Simulation summary

We ran DFT (PBEsol) on YPaO$_{4}$ (I4$_{1}$/amd) (+3% biaxial strain in the (001) plane) and found that its electron effective mass m* is 2.31 m_e.
When MgLa2TiO6 (P21/c) (+2.25% shear strain between [010] and [100]) is calculated with DFT (LDA) (remark: doubtful), the electron effective mass m* is 2.09 m_e.